DFT results

LuInO3 (space group P63cm) / a fit to the RPA's screening (on r2SCAN's bands) / reciprocal screening length 1.41 Å⁻¹
SrCaMgTeO6 (space group Pc), (011)-oriented surface / r2SCAN / surface energy per unit area 1.39 J/m^2
AgAlP2S6 (space group C2) / r2SCAN+rVV10 / shear modulus of elasticity 20 GPa / E 51 GPa
ScZr3N4 (space group Pm-3m) / r2SCAN / shear modulus of elasticity 172 GPa / E 420 GPa
Sc8As4Se3 (space group C2/m) / r2SCAN / compression modulus 82 GPa
Rb2ZnSnTe4 (space group I-42m) / HSE06 / theoretical Eg 1.58 eV
Mo2SbS2 (space group P21/m), (10-1)-oriented surface / r2SCAN / r2SCAN E_ads(H2O, molecular) -0.67 eV
lithium indium sulfide (space group Pna21) / DD-r2SCANH with spin-orbit coupling / DD-r²SCANH direct–fundamental gap difference Eg,dir − Eg 0.00 eV
MgCd2S3 (space group Cmc21) / r2SCAN+rVV10 / mass density 3.96 g/cm^3 / E_compound − E_competing phases 17 meV/atom / E_coh 3.36 eV/atom
LiAg7Au8F32 (space group C2), no spin / PBE0 / theoretical Eg 4.19 eV
K2Sn(SeO4)2 (space group R-3m) / HSE06 / theoretical Eg 4.41 eV
Ti35V (space group P-6m2) / r2SCAN / E_form 0.03 eV/atom
V4InGaC2 (space group P-6m2) / r2SCAN / shear modulus of elasticity 121 GPa / E 296 GPa
Th2Re2Si2C (space group C2/m) / r2SCAN / mass density 11.57 g/cm^3 / E_compound − E_competing phases -77 meV/atom / E_coh 6.88 eV/atom / DOS at EF 0.27 per eV per atom
Al31RhO48 (space group R3) / r2SCAN / compression modulus 256 GPa
CuSiO3 (space group Pmma), (001) surface / r2SCAN / surface energy per unit area 0.14 J/m^2